DFT results

Q: What does SevenNet-0 (machine-learned potential) give for Sc3In2N5 (I4/mmm) (+2.25% uniaxial strain along [001])?
A: The volume per atom is 12.2 Å3/atom.

Q: What does DFT (PBE) give for orthorhombic Sc$_2$Fe$_5$C$_4$ (Pbam)?
A: The E$_{form}$ is -0.05 eV atom⁻¹.

Q: What does PET-OMat-S (machine-learned potential) give for monoclinic ScGa$_2$Al$_2$N$_5$ (C2/m)?
A: The E$_{form}$ is -0.87 eV atom⁻¹.

Task: estimate the DFT (PBEsol) result for orthorhombic HfZrSi$_2$O$_8$ (Pmm2).
Answer: volume per atom 11.0 Å3/atom

Task: estimate the DFT (PBEsol) result for tetragonal CdZnTiSe$_4$ (I$\bar{4}$) (-3% biaxial strain in the (001) plane).
Answer: ε$_⊥$ (normal to the (001) plane) 3.934 %

Task: estimate the r2SCAN meta-GGA result for orthorhombic W$_3$MoO$_{12}$ (Amm2) (+2.4% uniaxial strain along [010]) (remark: doubtful).
Answer: reciprocal of the direction-averaged inverse hole effective mass 1.621 m₀ and strain energy E$_s$ 5.545 meV/atom

Q: What does DFT (PBE) give for LiFeNbO4 (Imma) (spins alternating (110) planes)?
A: The mass density is 4.502 g/cm³ and the average nearest-neighbour interatomic distance is 2.024 angstrom.

Q: What does PBE0 give for tetragonal Sr$_3$SnTi$_2$O$_9$ (P4/mmm)?
A: The calculated lowest direct bandgap is 4.440 eV.

Task: estimate the DFT (PBEsol) result for orthorhombic AlSb (aluminum antimonide) (Cmcm) (-3% uniaxial strain along [010]).
Answer: first-shell Sb bond distance (max.) 2.858 angstrom and average Poisson strain 0.912 %

Q: What does DFT (PBEsol) give for tetragonal Cr$_2$MnB$_2$ (P4/mbm) (remark: not the ground state)?
A: The N(E) within ~0.2 eV of E$_F$ is 0.863 states/eV per atom, the near-E$_F$ spin polarization is 10.01 % and the largest atomic spin magnetic moment is 0.543 μB.

Q: What does DFT (PBEsol) give for Cd4S2SeTe (Cm) (-1.5% uniaxial strain along [010])?
A: The first-shell Cd bond distance (max.) is 2.763 angstrom and the average Poisson strain is 0.534 %.

Q: What does DFT (PBE) give for tetragonal K2SnBr6 (P4/mnc) (+1.2% biaxial strain in the (001) plane)?
A: The ε$_⊥$ (normal to the (001) plane) is -1.146 %.